Computed values

reaction Ru(chd)* → Ru(cyclo[CH2CHCHCHCHCH])* + H* on Ru(0001), chd: 1,3-cyclohexadiene by r²SCAN+rVV10//rev-vdW-DF2 (remark: this method puts whole depositions too far uphill) -> ΔEr (each adsorbed species calculated separately) -0.56 eV
splitting of CH2NH* into co-products CH2* and NH* on the (111) face of molybdenum by optB88-vdW//rev-vdW-DF2 (remark: not checked against measurements) -> ΔEr (each adsorbed species calculated separately) -0.42 eV